Calculated properties

1. Ir(C2H4)2(acac) adsorbed on Ir(211) precovered with 7.7 CO per nm², 1.82 nm² cell, acac: acetylacetonate: r2SCAN+rVV10//rev-vdW-DF2 (remark: a rough estimate, and no saddle; the path's top lies elsewhere) energy to press the molecule through the layer, relative to the gas -0.26 eV
2. Ru(CO)4 adsorbed on Al-terminated RuAl(100) precovered with 7.4 CO per nm², 1.07 nm² cell: r2SCAN+rVV10//rev-vdW-DF2 (remark: a rough estimate, and no saddle) energy to press the molecule through the layer, relative to the gas 0.14 eV
3. Ti(CH3)Cl3 coadsorbed with a pre-existing N(CH3)2 adlayer (3.7 per nm²) on Si-terminated C54-TiSi2(111), surface cell area 1.36 nm²: rev-vdW-DF2 (remark: a rough estimate, and no saddle) energy to press the molecule through the layer, relative to the gas 0.24 eV
4. H2 adsorbed on (110)-oriented, Al/Rh-terminated RhAl after prior adsorption of 4.9 I atoms per nm², surface cell area 1.01 nm²: RPBE//rev-vdW-DF2 (remark: a rough estimate, and no saddle) energy to press the molecule through the layer, relative to the gas 0.68 eV